First-principles data

Hf1 S1 Se2 [P21/m] by optB86b-vdW -> work function difference ΔΦ between the two faces of a free-standing layer 0.00 eV